{"formula": "sillenite Bi₁₂GeO₂₀(310) surface", "case": "Bi (out of Bi₂O₃) termination above half a layer of O, 3 O, half a layer of O, O, BiO₃ (out of Bi₂O₃) and BiO", "xc": "r2SCAN meta-GGA", "surface energy [J/m²]": 0.57}
{"formula": "K₃Mn₂O₈(01-12) surface", "sg": "R-3m, no. 166", "case": "O termination above K", "xc": "r2SCAN meta-GGA", "surface energy [J/m²]": 0.28}
{"formula": "YPd₅Ga₂(114) surface", "sg": "I4/mmm, no. 139", "case": "2 Pd termination above YPdGa₂", "xc": "r2SCAN meta-GGA", "surface energy [J/m²]": 1.38}
{"formula": "Sc5Sb4Te", "sg": "I4/m", "case": "(310) surface, ending in Sc5Sb4Te over Sc5Sb4Te", "xc": "r2SCAN+rVV10", "surface energy [J/m²]": 0.69}
{"formula": "Ca3PtSi3", "sg": "C2/m", "case": "(20-1) surface, ending in Ca over Ca and CaSi", "xc": "r2SCAN meta-GGA", "surface energy [J/m²]": 0.62}
{"formula": "PrZnSbO", "sg": "P4/nmm", "case": "(101) surface, ending in Sb over ZnO", "xc": "r2SCAN meta-GGA", "surface energy [J/m²]": 0.75}
{"formula": "ordered CdSnSb₁.₅As₀.₅(100) surface", "sg": "C2, no. 5", "case": "half a layer of Sb termination above CdSn", "xc": "r2SCAN+rVV10", "surface energy [J/m²]": 0.59}
{"formula": "InCrO4", "sg": "Cmcm", "case": "(112) surface, ending in O over O, O, O and Cr", "xc": "r2SCAN+U", "surface energy [J/m²]": 0.72}
{"formula": "L12 Cu₃Al(110) surface", "sg": "Pm-3m, no. 221", "case": "half a layer of CuAl termination above 2 Cu", "xc": "r2SCAN meta-GGA", "surface energy [J/m²]": 1.82}
{"formula": "TbZrSb(001) surface", "sg": "I4/mmm, no. 139", "case": "Tb termination above Sb", "xc": "r2SCAN+rVV10", "surface energy [J/m²]": 1.06}
{"formula": "V5Te8", "sg": "C2/m", "case": "(20-1) surface, ending in half a plane of V over Te", "xc": "r2SCAN+rVV10", "surface energy [J/m²]": 0.63}
{"formula": "ordered TiGe₀.₅Si₀.₅(012) surface", "sg": "P2₁/m, no. 11", "case": "TiGeSi termination above Ti", "xc": "r2SCAN meta-GGA", "surface energy [J/m²]": 1.36}
{"formula": "Fe₃Ge₂(10-11) surface", "sg": "R-3m, no. 166", "case": "FeGe termination above Ge", "xc": "r2SCAN meta-GGA", "surface energy [J/m²]": 1.41}
{"formula": "MnFeGa", "sg": "I4mm", "case": "(110) surface, ending in MnFeGa over MnFeGa", "xc": "r2SCAN meta-GGA", "surface energy [J/m²]": 1.46}
{"formula": "Mg₃Nb₂O₈(001) surface", "sg": "Cmce, no. 64", "case": "half a layer of Mg₂O₂ termination above O, Nb, MgO₄, Nb, O and Mg₂O₂", "xc": "r2SCAN meta-GGA", "surface energy [J/m²]": 1.37}
{"formula": "Cs₃NaPt₂(CN)₈·3H₂O(010) surface", "sg": "C2/c, no. 15", "case": "Cs (out of CsH₂) termination above Pt₂C₈N₆, 2 N, 2 H (out of CsH₂) and 4 H", "xc": "r2SCAN+rVV10", "surface energy [J/m²]": 0.24}
{"formula": "CrP₂(100) surface", "sg": "C2/m, no. 12", "case": "P termination above P and Cr", "xc": "r2SCAN meta-GGA", "surface energy [J/m²]": 1.52}
{"formula": "Sr3Y(BO3)3", "sg": "R-3", "case": "(31-42) surface, ending in O over O, O and BO", "xc": "r2SCAN meta-GGA", "surface energy [J/m²]": 1.32}
{"formula": "CaP₄(10-2) surface", "sg": "P2₁/c, no. 14", "case": "P termination above P and Ca", "xc": "r2SCAN meta-GGA", "surface energy [J/m²]": 0.74}
{"formula": "ordered Sr₀.₅Ca₀.₅Au₂(0001) surface", "sg": "P6/mmm, no. 191", "case": "half a layer of Sr termination above 2 Au", "xc": "r2SCAN meta-GGA", "surface energy [J/m²]": 0.85}
{"formula": "PbTe₂(100) surface", "sg": "Pa-3, no. 205", "case": "Te termination above Pb", "xc": "r2SCAN+rVV10", "surface energy [J/m²]": 0.28}
{"formula": "MoPt2-type VNi₂(001) surface", "case": "Ni termination above V", "xc": "r2SCAN meta-GGA", "surface energy [J/m²]": 3.02}
{"formula": "TaPd2", "sg": "Immm", "case": "(011) surface, ending in Pd over Ta", "xc": "r2SCAN meta-GGA", "surface energy [J/m²]": 2.47}
{"formula": "ordered CuGa₀.₅Al₀.₅O₂(11-20) surface", "sg": "P-3m1, no. 164", "case": "Cu₂GaAlO₄ termination above Cu₂GaAlO₄", "xc": "r2SCAN meta-GGA", "surface energy [J/m²]": 1.30}
{"formula": "PrRh₂P₂(101) surface", "sg": "P4/nmm, no. 129", "case": "P termination above Rh", "xc": "r2SCAN meta-GGA", "surface energy [J/m²]": 1.13}
{"formula": "InF₃(0001) surface", "sg": "R-3c, no. 167", "case": "half a layer of F termination above In", "xc": "r2SCAN meta-GGA", "surface energy [J/m²]": 1.01}
{"formula": "K₂SnSe₃(110) surface", "sg": "P-1, no. 2", "case": "K termination above Se", "xc": "r2SCAN+rVV10", "surface energy [J/m²]": 0.22}
{"formula": "BaPdWO₆(0001) surface", "sg": "P312, no. 149", "case": "half a layer of Ba termination above 3 O", "xc": "r2SCAN meta-GGA", "surface energy [J/m²]": 0.80}
{"formula": "Cu2BeSiSe4", "sg": "I-42m", "case": "(101) surface, ending in half a plane of Be over Se", "xc": "r2SCAN meta-GGA", "surface energy [J/m²]": 0.50}
{"formula": "CaAlSiN₃(100) surface", "sg": "P2₁, no. 4", "case": "AlN termination above Ca", "xc": "r2SCAN meta-GGA", "surface energy [J/m²]": 1.64}
{"formula": "Ba₂IrO₅(001) surface", "sg": "Pnma, no. 62", "case": "Ba termination above O", "xc": "r2SCAN meta-GGA", "surface energy [J/m²]": 0.47}
{"formula": "Mg₁₃Al₁₄(211) surface", "sg": "Im-3m, no. 229", "case": "MgAl (out of MgAl₃) termination above Al, Mg₂Al₂, 2 Al (out of MgAl₃) and 2 Mg", "xc": "r2SCAN meta-GGA", "surface energy [J/m²]": 0.73}